{"formula": "MnAlB", "sg": "C2/m", "case": "+2.4% biaxial strain in the (001) plane", "xc": "DFT-r2SCAN", "volume [Å³/atom]": 10.6}
{"formula": "VPt3Se6Te2", "sg": "P3m1", "case": "-2% uniaxial strain along [11-20]", "xc": "r2SCAN+D3(BJ)", "volume [Å³/atom]": 21.7}
{"formula": "In2Al5P3As4", "sg": "R3m", "xc": "DFT-PBEsol", "volume [Å³/atom]": 23.2}
{"formula": "InGa₂BP₄", "sg": "R3m", "xc": "PET-OMat-S (machine-learned potential)", "volume [Å³/atom]": 19.8}